DFT results

| formula | space group | system | theory | remark | result |
|---|---|---|---|---|---|
| Cl4In2RbTl | P2/m | - | HSE06 | doubtful | hole mass (harmonic mean over directions) 0.456 m_e |
| TiTaAl2 | P4/mmm | neutral Al vacancy, 32-atom cell, from the pure elements | PBEsol | - | formation energy 3.00 eV |
| ScSbSe3 | P21/m | sheet, 2 layers | HISS | - | ionization potential 5.79 eV |
| TlSnCl3 | R-3 | neutral Tl-on-Sn antisite, 30-atom cell, from the pure elements | LDA | doubtful: it includes the strain energy of another functional's geometry | formation energy 0.69 eV |
| tetragonal rutile vanadium dioxide | - | Lu incorporated on the vanadium sublattice, on 1 of 8 sublattice sites | PBEsol | - | substitution energy -1.83 eV |
| BaFeSi3 | - | (100) film, about 8 Å thick (on the ordered crystal's own axes), with Cu for the outermost Fe | r2SCAN-L | - | work function 3.19 eV |
| Cr2S4Zr | - | (001) thin film, thickness t ≈ 11 Å (ordered-cell indices) | PBEsol | - | lattice constant a 3.427 Å; lattice constant b 13.09 Å; mean distance to the nearest neighbour 2.384 Å; height between the outermost atoms 8.692 Å |
| B2Ta3 | P4/mbm | (101) surface plane, 4.3 Å thick | HSE06 | - | work function 3.77 eV |